Formula; Symmetry; System; Theory; Remark; Harmonic mean of the directional hole effective masses [m_e]
CdMg3O4; Pmm2; -; LDA; doubtful; 2.166
In2O6PbSn; R-3; pressure: 3 GPa; GGA-PBEsol; doubtful; 1.471